Computed values

| Formula | Space group | System | Functional | Remark | Result | expt. |
|---|---|---|---|---|---|---|
| BiBaBO4 | C2/m, no. 12 | - | SevenNet-l3i5 (machine-learned potential) | - | average volume per atom 16.3 Å^3/atom | - |
| WPt3 intermetallic | Pmmm, no. 47 | - | HSE06 hybrid DFT | - | mean density of states in a window of roughly ±0.2 eV centred on EF 0.494 states/eV per atom; mean magnitude of the group velocity on the Fermi surface 7.071 10⁵ m/s | - |
| zinc-blende AlAs | F-43m | +2% biaxial strain in the (111) plane | MACE-MPA-0+D3(BJ) (machine-learned potential) | - | strain energy per atom 9.537 meV per atom; mean in-plane normal stress in the tension-positive convention 3.288 GPa | - |
| YInN2 (yttrium indium nitride) | I41/amd, no. 141 | - | DFT (PBEsol) | without LO-TO splitting | highest optical phonon frequency at Γ 494 1/cm | - |
| B1 CaSe | - | +1.5% axial strain along [111] at fixed cross-section | DD-RSH-CAM | - | calculated VBM–CBM gap 3.57 eV | unstrained CaSe (NaCl structure, Fm-3m): band gap = 3.85 eV (2 K, indirect, X-Gamma) |
| hafnon (HfSiO4) | - | - | DFT (PBEsol) | - | calculated VBM–CBM gap 5.37 eV | HfSiO4 (amorphous): band gap = 6.0 eV |
| CdZn3Be2Se2S2Te2 | P1, no. 1 | - | PET-MAD-S 1.6+D3(BJ) (machine-learned potential) | - | polycrystalline transverse sound velocity 2.512 km s⁻¹; Debye temperature from elastic constants 298.1 K | - |
| LaAu2ZnGa2 intermetallic | P-3m1, no. 164 | - | DFT (PBEsol) | without LO-TO splitting | highest optical phonon frequency at Γ 191 1/cm | - |